First-principles data

Formula, Space group, System, Theory, Calculated E_gap [eV], lab value
SnGeS4, P-42c, on the lattice of SnGeSe4, LDA, 0.97, -
Sr2Pt4Ga3Al, P-4m2, +2% uniaxial strain along [001], LDA, 0.00, -
Hg2Zn3STe4, R3m, -, optPBE-vdW, 0.00, -
Pb5SnSe6, P-3m1, +2% biaxial strain parallel to (11-20), mTASK, 1.08, -
In2Cu3, R-3m, -, HSE12s, 0.00, -
rock-salt BaO, Fm-3m, -, mBJ+SOC, 3.39, band gap = 4.0 eV (rocksalt)
VMoNi4, Pmmn, -, HISS, 0.00, -
NbF4, I4/mmm, +3% biaxial strain parallel to (001), HSE06+D3(BJ), 0.00, -